Task: estimate the RPBE ΔSCF on r2SCAN+rVV10 geometries result for a C atom (in C6H18HfN3; bonded to 3 H and N; one of 6 alike) of the adsorbed product of the step Hf(NMe2)4 → Hf(NMe2)3* + NMe2* on W(110) surface with a 1/2 ML (2×1) oxygen overlayer in threefold sites (coverage 0.88 per nm²) (remark: not checked against measurements; the product may have lower forms).
Answer: core-level C 1s binding-energy shift (relative to C bonded to 3 H and N in gaseous Hf(NMe2)4, a mean over 8 such atoms, after adding the adsorbate-free surface's work function) -0.64 eV

Q: What does r2SCAN ΔSCF on r2SCAN+rVV10 geometries give for a C atom (bonded to 3 H and N; one of 2 alike) of intact adsorbed HNMe2 on GaAs(110) (clean surface) (coverage 0.74 per nm²) (remark: not checked against measurements)?
A: The C 1s core-level shift (CLS) vs. C bonded to 3 H and N in gas-phase HNMe2 is -0.25 eV, the initial-state part of the C 1s shift (relative to C bonded to 3 H and N in gaseous HNMe2) is 1.57 eV and the final-state (screening) part of the C 1s shift (relative to C bonded to 3 H and N in gaseous HNMe2) is -1.82 eV.

Task: estimate the HSE06 ΔSCF on r2SCAN+rVV10 geometries result for a C atom (in a molecule with no bond to the surface; bonded to H, 2 C and Zr; one of 5 alike) of intact adsorbed ZrCp(NMe2)3 on NH2- and NH-covered beta-phase Si3N4(0001) (6.0 and 6.0 per nm², respectively) (coverage 0.67 per nm²) (remark: not checked against measurements).
Answer: C 1s BE shift referenced to C bonded to H, 2 C and Zr in gas-phase ZrCp(NMe2)3 -0.55 eV

Q: What does PBEsol ΔSCF on r2SCAN+rVV10 geometries give for a C atom (bonded to 3 H and O) of intact adsorbed MeOH on bare Pt(111) (coverage 0.94 per nm²) (remark: not checked against measurements)?
A: The core-level C 1s binding-energy shift (relative to C bonded to 3 H and O in gaseous MeOH, after adding the adsorbate-free surface's work function) is -1.06 eV.

Task: estimate the PBEsol ΔSCF on r2SCAN+rVV10 geometries result for a C atom (in C2H6Al; bonded to 3 H and Al; one of 2 alike) of the adsorbed product of the step Si-H* + AlMe3 → Si-AlMe2* + CH4 on Si0.5Ge0.5(100)-(2×1), with one H on each dimer atom (coverage 0.82 per nm²) (remark: not checked against measurements; one random arrangement of the alloy; the product may have lower forms).
Answer: C 1s XPS chemical shift vs. gas-phase Al(CH3)3 (its C bonded to 3 H and Al) -0.99 eV

Task: estimate the RPBE ΔSCF on r2SCAN+rVV10 geometries result for a C atom (in C4H9S; bonded to 2 H, C and S) of reacted BuSH (split into C4H9S (on Si) and H (on Si)) on bare NiSi (010) substrate (Pnma axes, b < a, c) (coverage 0.89 per nm²) (remark: not checked against measurements; the thin slab distorts; the surface is metastable, as it has a lower form; other products may be lower).
Answer: core-level C 1s binding-energy shift (relative to C bonded to 2 H, C and S in gaseous BuSH, after adding the adsorbate-free surface's work function) -1.83 eV

Task: estimate the PBEsol ΔSCF on r2SCAN+rVV10 geometries result for a C atom (in C3H3N2; bonded to H, C and N; one of 2 alike) of reacted imidazole (split into C3H3N2 (on Mo) and H (on Mo)) on Mo(110), with half a layer of O in threefold hollows (2×1) (coverage 0.89 per nm²) (remark: not checked against measurements; other products may be lower).
Answer: core-level C 1s binding-energy shift (relative to C bonded to H, C and N in gaseous imidazole, a mean over 2 such atoms, after adding the adsorbate-free surface's work function) -0.80 eV

Task: estimate the PBEsol ΔSCF on r2SCAN+rVV10 geometries result for a C atom (in C6H17HfN2O; bonded to 3 H and C; one of 2 alike) of the adsorbed product of the step O-Hf(NEtMe)3* + H2O → O-Hf(NEtMe)2(OH)* + HNEtMe (earlier: Hf(NEtMe)4 binds at O-H and loses NEtMe as HNEtMe) on a-InGaZnO4 with OH coverage of 6.9 nm⁻² (coverage 0.86 per nm²) (remark: not checked against measurements; one small patch, and a learned potential made the glass; the surface is metastable, as it has a lower form; the product may have lower forms).
Answer: C 1s BE shift referenced to C attached to 3 H and one C in TEMAHf vapor -1.08 eV

Task: estimate the LAK ΔSCF on r2SCAN geometries result for a C atom (bonded to 5 Ti at 2.04 to 2.10 Å; 2.1 Å from the defect's centre; 1.9 Å into the electrode from the electrode's outer plane) at a Ti vacancy (in the electrode's outer plane) in a stack of amorphous HfO2 capacitor with Ti3AlC(001) electrodes (remark: atoms' shifts narrowly missed their lab check; one small model of the interface; the stack's own moments are left out).
Answer: XPS binding-energy shift of C 1s from the same atom's defect-free value -0.40 eV

Q: What does r2SCAN ΔSCF on r2SCAN+rVV10 geometries give for a C atom (bonded to H, N and C; one of 2 alike) of intact adsorbed pyridine on hydroxylated (0001) slab of hexagonal La2O3 (OH coverage: 10.0 nm⁻²) (coverage 0.83 per nm²) (remark: not checked against measurements; one of several forms of this termination; the surface is metastable, as it has a lower form; a little less sure, as it converged slowly)?
A: The C 1s core-level shift relative to C bound to H, N and C in pyridine vapour is -1.11 eV and the final-state (screening) part of the C 1s shift (relative to C bonded to H, N and C in gaseous pyridine) is -1.24 eV.

Task: estimate the PBEsol ΔSCF on r2SCAN+rVV10 geometries result for a C atom (in CH3; bonded to 3 H, and to Si of the surface) of reacted InMe3 (split into C2H6BrIn (with Br from the slab, with no bond to the surface) and CH3 (on Si)) on Br-terminated Si(100)-(2×1) (one Br per dimer atom) (coverage 0.85 per nm²) (remark: not checked against measurements; other products may be lower).
Answer: chemical shift ΔEb of the C 1s core level relative to C with 3 H and one In as bonded neighbours in an isolated In(CH3)3 molecule -0.96 eV

Q: What does PBEsol ΔSCF on r2SCAN+rVV10 geometries give for a C atom (in C5H5MgO3; bonded to H, O and 2 C; one of 2 alike) of the adsorbed product of the step O-Mg(C5H5)* + O3 → O-Mg(C5H5O3)* (earlier: MgCp2 binds at O-H and loses Cp as CpH) on silanol-terminated SiO2 (α-cristobalite, (101) face) with 4.9 single ≡Si–OH sites per nm² (coverage 0.61 per nm²) (remark: not checked against measurements; the product may have lower forms)?
A: The C 1s binding energy shift relative to C bonded to H, 2 C and Mg in gas-phase MgCp2 is 1.31 eV.

Q: What does RPBE ΔSCF on r2SCAN+rVV10 geometries give for a C atom (bonded to 3 H and C; one of 8 alike) of intact adsorbed Ti(OiPr)4 on bare Ir(111) (coverage 0.63 per nm²) (remark: not checked against measurements)?
A: The core-level C 1s binding-energy shift (relative to C bonded to 3 H and C in gaseous Ti(OiPr)4, after adding the adsorbate-free surface's work function) is 0.01 eV.

Q: What does HSE06 ΔSCF on r2SCAN+rVV10 geometries give for a C atom (in C5HF6O2, which has no bond to the surface; bonded to 3 F and C; one of 2 alike) of reacted hexafluoroacetylacetone (enol) (split into C5HF6O2 (with no bond to the surface) and H (on O)) on GaN(0001) surface with 3/4 of the topmost Ga atoms terminated by OH and the remaining 1/4 by H2O (coverage 0.95 per nm²) (remark: not checked against measurements; the slab has an unscreened polarization field; the surface is metastable, as it has a lower form; other products may be lower)?
A: The ΔBE(C 1s) relative to the C bonded to 3 F and C in gaseous hfacH, average of 2 such atoms is -1.88 eV.

Q: What does HSE06 ΔSCF give for a C atom (bonded to 1 B at 1.64 Å and 3 Si at 1.90 to 1.91 Å; bonded to the added B; 1.3 Å into the 4H-SiC from the interface at the Si face (0001) of 4H-SiC) at a Si dangling bond (backed by three C) with B in place of the Si (charge 0; 1.2 Å into the 4H-SiC from the interface at the Si face (0001) of 4H-SiC) in a stack of SiO2 on the polar faces of 4H-SiC (remark: atoms' shifts narrowly missed their lab check; one small model of the interface)?
A: The EB(C 1s) − ⟨EB⟩(C 1s inside defect-free 4H-SiC) is 0.19 eV.

Q: What does HSE06 ΔSCF on r2SCAN+rVV10 geometries give for a C atom (bonded to 3 H and C; one of 2 alike) of intact adsorbed acetylacetone (enol) on bare MgO(100) (coverage 0.71 per nm²) (remark: not checked against measurements; at best metastable, as a reacted form is lower)?
A: The core-level C 1s binding-energy shift relative to C bonded to 3 H and C in gaseous Hacac, a mean over 2 such atoms is -0.55 eV.